Crystal; Space group; System; Method; Remark; Result
Nb4 Rh1 Ta3; -; slab cut parallel to the (110) plane, ca. 9 Å thick, outermost niobium exchanged for vanadium; r2SCAN; -; magnetic moment per atom 0.57 μ_B/atom
(100)-oriented Br4 Ca1 Tl2 surface; C2/m, #12; 6.1 Å thick; HSE06; -; calculated Eg (direct) 4.443 eV
Ca6 Cs6 I17 Se1; Cm, #8; -; r2SCAN; -; highest spin moment of any atom 0.702 Bohr magnetons
(100)-oriented F3 In1 Mn1 surface; Ama2, #40; 6.1 Å thick; PBEsol; not the ground state; EA 3.17 eV
V; Im-3m; Pb substituting for V, 1 in 54; r2SCAN; -; "lattice parameter a 2.997 Å; avg. dopant–NN distance (8 neighbors) 2.787 Å; change in average atomic volume 1.591 %"
(11-20)-oriented Ag1 Au2 In1 Sb1 surface; P3m1, #156; 8.6 Å thick; HSE06; doubtful; electron work function 4.46 eV
Au1 Sb4 Te7; P-3m1, #164; Pb substituting for Sb (site 2 of 2), 1-in-12 replacement; PET-MAD-S 1.6 (machine-learned potential); doubtful: it includes the strain energy of another functional's geometry; ΔE_sub -0.55 eV
Ni1 V1; P4/nmm, #129; -; r2SCAN; -; average volume per atom 11.8 Å^3/atom
Ga4 Mg7; P-6m2, #187; Si substituting for Ga (11-fold site), 1-in-12 replacement; TM; -; density of states within about 0.4 eV of the Fermi energy 0.313 states/eV per atom
In2Ga3Sb5; F222; Se substituting for Sb (next to 4 In and 2 Sb), 1 in 15; r2SCAN; -; density of states within about 0.4 eV of the Fermi energy 0.372 states/eV per atom
Cr3 Hf2 N7 Ti2; R3m, #160; As substituting for N (site 6 of 7), doped with 4.76% arsenic; BEEF-vdW; doubtful: the run may have ended in a false, metastable or unconverged electronic or spin state; "density of states within about 0.4 eV of the Fermi energy 0.673 states/eV per atom; spin polarisation near the Fermi level 2.56 %; total magnetization of the cell 0.639 Bohr magnetons; highest spin moment of any atom 1.658 Bohr magnetons"
CdHgS2; P3m1; -; HSE12s; -; calculated electronic band gap 1.24 eV
Ni3 Rh1 Si2; Pmc2_1, #26; -; PBEsol; -; density of states within about 0.4 eV of the Fermi energy 0.321 states/eV per atom
La8As3P3N; R-3m; neutral P vacancy, 30-atom cell; r2SCAN; -; density of states within about 0.4 eV of the Fermi energy 0.645 states/eV per atom
Ba1 Ca3 Se4; P4/mmm, #123; -; MACE-MPA-0 (machine-learned potential); -; average volume per atom 29.8 Å^3/atom
(110)-oriented As1 Au1 Sr1 surface; I4_1md, #109; 6.2 Å thick; LDA; -; calculated Eg (direct) 0.563 eV
As1 O3 Sc1; R3m, #160; -; MVS; -; calculated electronic band gap 4.98 eV
(100)-oriented Sb2 Sn1 Zn2 surface; I4cm, #108; 16.6 Å thick; HSE06; -; calculated electronic band gap 0.00 eV
Ge3 Nb5; P6_3/mcm, #193; neutral vacant Nb site (8-fold site), supercell of 32 atoms, under germanium-rich conditions; PBEsol; -; energy of formation 0.84 eV
Co2PdNi; P-6m2; -; r2SCAN; -; "longitudinal acoustic velocity (polycrystalline average) 5.580 km/s; shear sound speed (polycrystalline) 2.711 km/s; Debye temperature from elastic constants 397.1 K"
N4 Nb2 Ta1 V1; P3m1, #156; -; PBEsol; without LO-TO splitting; top zone-centre optical mode 635 1/cm
beta-cristobalite silicon(IV) oxide; I-42d, #122; Ir substituting for Si, doped with 12.5% iridium; r2SCAN; -; "total magnetization of the cell 1 Bohr magnetons; highest spin moment of any atom 0.489 Bohr magnetons"
Cu1 Ir2 Ta1; P4/mmm, #123; -; rev-vdW-DF2; -; density of states within about 0.4 eV of the Fermi energy 0.292 states/eV per atom
(010)-oriented Cd1 Te5 Zn4 surface; Cm, #8; 4.3 Å thick; r2SCAN; -; E_surf 0.25 J/m^2